DFT results

With transition-state theory on r2SCAN+rVV10 (no better than guessing on published processes), we obtain for the initial uptake of bis(ethylcyclopentadienyl)ruthenium after the inhibitor 3-hexyne (100 Pa; a layer with a one-molecule gap in each cell wherever it stays) on clean Ru(0001) compared with amorphous TiO₂ with an OH density of 4.1 nm⁻² (precursor pressure at the surface 10 Pa) (remark: this method missed its lab check on sticking probabilities; first steps on ideal surfaces, not a film's selectivity; one patch of a glass that a learned potential made; this approach missed its lab check on selectivity; uptake on Ru(0001) is rough; uptake on TiO2 is rough) a log10 of the uptake rate on Ru(0001) over that on TiO2 (150 °C) of 15.8, a log10 of the uptake rate on Ru(0001) over that on TiO2 (250 °C) of 6.7 and a log10 of the uptake rate on Ru(0001) over that on TiO2 (350 °C) of 5.2.